DFT results

Crystal	Space group	System	Theory	Remark	Result
a-GaZnO (Ga:Zn = 5:1)	-	O atom (bonded to 2 Ga and 1 Zn; 3.27 Å from the defect) at an O vacancy holding two H (charge 0; as two H on metals; the missing O was bonded to 3 Ga; nearest metals Ga at 1.7 Å, Ga at 1.9 Å, Ga at 2.1 Å, Zn at 2.9 Å and Ga at 3.0 Å)	r²SCAN	such values missed their lab check; a learned potential made the glass	¹⁷O C_Q 6.05 MHz; quadrupole asymmetry parameter η 0.28
Si(111):Cl with a single Cl on every topmost Si atom	-	surface Cl atom (bonded to Si; 3.3 Å above the adsorbate-free surface's top heavy atom) beside reacted ClF3 (split into Cl (on Si), 2 × F (on Si) and Cl2FSi (with Cl2Si from the slab, with no bond to the surface)), adsorbate coverage of 0.87 per nm²	PBEsol ΔSCF on r²SCAN+rVV10 geometries	other products may be lower	Cl 2p3/2 binding energy (referenced to the vacuum level of the adsorbate-free surface, calibrated to one measured line) 206.15 eV
ordered Hf0.5Zr0.5O2	Pc	Hf monovacancy complexed with a Ta atom occupying a Hf lattice site, polar orthorhombic phase, Hf and Zr in alternate (001) planes, charge -1, atom: Hf with 6 O at 2.01 to 2.22 Å, 3.9 Å from the defect	r²SCAN	-	QTAIM atomic charge of Hf in the ground state 2.61 e; change in Hf Bader charge relative to the perfect crystal -0.05 e
clean Ir(111)	-	band of the C-C stretch of CH bonded to two C and Ir (mixed with the bend of CH bonded to two C and Ir; the highest in wavenumber of 3 such; one mode per cell) at the reacting site after the step RuCp2 → Ru(C5H5)* + C5H5*, 1.0 nm² supercell	GGA-PBEsol	the product may have lower forms	mean length of the bonds involved in the stretch 1.462 Å
fluorinated wurtzite ZnO(10-10), with 11.9 F per nm²	-	surface Zn atom (bonded to O and 2 F, and to 2 F of the adsorbate; 2.7 Å below the adsorbate-free surface's top heavy atom) beside reacted F2 (split into 2 × F (on Zn)), coverage 0.75 per nm²	r²SCAN on r²SCAN+rVV10 geometries	the surface is metastable, as it has a lower form; other products may be lower	atoms-in-molecules (AIM) charge on Zn in the ground state 1.43 e; Bader charge of Zn with the core hole (hole charge included) 2.05 e
alpha-aluminum oxide	-	Ni at an interstitial site, charge +2, spin 1, about S6 symmetry, nucleus: Al with 6 O at 1.83 to 2.03 Å, 3.69 Å from the atom with the most spin, mean of 6 alike	r²SCAN on HSE06 geometries	the isotropic part lacks core polarization	²⁷Al isotropic hyperfine coupling constant 1.96 MHz; ²⁷Al anisotropic hyperfine constant b (A∥ = a + 2b) 0.56 MHz
amorphous phase of In-Ga-Zn-O with 1:3:6 cation stoichiometry	-	O atom (bonded to 3 Ga at 1.86 to 1.89 Å), non-defective cell, melt-quench realization 7	r²SCAN with semicore states	such values missed their lab check; a learned potential made the glass	¹⁷O C_Q 5.55 MHz
diffusion of the pair of substitutional P and a vacancy on Si sites along the coincidence interface of C54 TiSi2(001) with Si-terminated 3C-SiC(111)	-	3:7 surface cell match, 10.7° rotation, SiC strained by 1.6% and 1%, a < b < c setting	GGA-PBEsol	the same calculation in r2SCAN missed its lab check; an idealized interface	E_seg relative to the same defect in bulk TiSi2 (negative = bound) -1.94 eV
rutile germania	P4_2/mnm	Ru atom occupying a Ge lattice site, charge 0, spin 1, about D2h symmetry, nucleus: Ge with 6 O at 1.86 to 1.92 Å, 2.91 Å from the atom with the most spin, mean of 2 alike	HSE	the isotropic part lacks core polarization	isotropic hyperfine coupling A_iso of the ⁷³Ge nucleus 3.07 MHz; b(⁷³Ge) (hyperfine tensor with A∥ = a + 2b) 0.08 MHz
boron interstitial at the coincident-site interface joining the tetragonal polymorph of WSi2(110) to the Ti-terminated TiN(111) face	-	1 solute per 0.71 nm², 4:9 surface unit cell match, twist angle 0.2°, TiN strain 1.2% and 0.4%	RPBE	not checked against measurements; an idealized interface, with no sites tried inside the TiN	interstitial segregation energy from bulk WSi2 at the lowest-energy segregation site (negative if exothermic) -2.12 eV
AlP (aluminium phosphide)	F-43m	cleavage fracture on (110) planes, cleavage across an interplanar gap of 1.94 Å, exposing Al and P atoms on each side	r²SCAN	-	tensile stress across the cleavage plane when rigidly opened by 0.15 Å 10.1 GPa; tensile stress across the cleavage plane when rigidly opened by 0.3 Å 16.1 GPa; tensile stress across the cleavage plane when rigidly opened by 0.45 Å 19.2 GPa; tensile stress across the cleavage plane when rigidly opened by 0.6 Å 20.4 GPa; tensile stress across the cleavage plane when rigidly opened by 0.64 Å 20.4 GPa; tensile stress across the cleavage plane when rigidly opened by 0.8 Å 19.8 GPa
β-Si3N4(10-10) with 4.5 NH2/nm² and 4.5 NH/nm²	-	band of the antisymmetric N-H stretch of weakly hydrogen-bonded NH2 bonded to Si (one mode per cell) at the reacting site after the step N-H* + Hf(NMe2)4 → N-Hf(NMe2)3* + HNMe2, 1.3 nm² supercell	r²SCAN+rVV10	the product may have lower forms	mean length of the bonds involved in the stretch 1.016 Å; Cartesian force constant of the bonded pair projected onto the bond axis 39.8 eV/Å²; HB length (H...N) 2.22 Å
a-Al2O3/a-InGaZn4O7 stack	-	Zn atom (bonded to 2 O at 1.96 to 2.09 Å and 1 Ga at 2.38 Å; 1.7 Å from the defect's centre; 0.1 Å into the amorphous Al2O3 from the interface) at an O vacancy (charge 0; 1.0 Å into the amorphous InGaZn4O7 from the interface) in a stack	HSE06 ΔSCF	atoms' shifts narrowly missed their lab check; one small model of the interface; includes a wider rearrangement of the stack; atoms move off their sites; includes this model's interface dipole	Zn 2p core-level shift with respect to the mean binding energy in the interior of a-InGaZn4O7 without the defect 0.44 eV
polar orthorhombic Hf0.5Zr0.5O2(001) thin film (space group Pca2_1) with silicon-terminated CoSi2(001) top and bottom electrodes shorted together	-	8 cation planes thick, ordered alloy, fluorite-type CoSi2 strained to fit the film, abrupt single-domain model, polarization counted from cubic fluorite, with 1/2 O removed and 1/2 F added for each outermost cation at its top interface, polarized toward the top interface	r²SCAN+rVV10	not checked against measurements; the electrode is strained by up to 5.1%	n-type Schottky barrier shift at the top interface with respect to the stoichiometric case 0.36 eV
interstitial O in amorphous In-Ga oxide (In:Ga = 1:5)	-	at a site where it rests at charge 0 as a peroxide ion, with O bonded to Ga at 1.97 Å, Ga at 2.01 Å, and O bonded to Ga at 1.95 Å, In at 2.23 Å	DD-PBE0	a learned potential made the glass; not checked against measurements, and a related check on crystals missed; a single hole may be bound too weakly; one site in one model	effective U parameter (correlation energy) -1.19 eV
HCOOH* → COOH* + H* on Rh(211) precovered with 9.4 CO/nm²	-	1.07 nm² surface supercell	RPBE//rev-vdW-DF2	not checked against measurements; the layer rearranges into a higher form than its reference, and a lower one may exist	reaction energy for separately adsorbed reactants and products 0.61 eV